Calculated properties

O-deficient, Eu-doped monoclinic HfO2 (P21/c), 6.25% of cation sites holding Eu and 1.56% of O sites empty for charge neutrality (stress-free, Hf30Eu2O63 SQS supercell, one configuration) was studied in LDA (remark: not checked against measurements), where its mean optical permittivity equals 4.91.
Within HSE06, monoclinic (P21/c) ZrO2 with Ca on 6.25% of the cation sites and compensating vacancies on 3.12% of the O sites (stress-free, one quasi-random Zr30Ca2O62 cell) (remark: not checked against measurements) is found to have a mean optical permittivity of 4.39.
Within r²SCAN, polar orthorhombic ZrO2 (space group Pca2_1) with 3.12% of the cations replaced by Gd and 3.12% by Nb (stress-free, Zr30GdNbO64 SQS supercell, one configuration) (remark: not checked against measurements) is found to have a mean optical permittivity of 5.06.
Within r2SCAN+rVV10, polar orthorhombic HfO2 (space group Pca2_1) with 6.25% of the cations replaced by La and 3.12% by Mo (stress-free, Hf29La2MoO64 SQS supercell, one configuration) (remark: not checked against measurements) is found to have a mean optical permittivity of 4.86.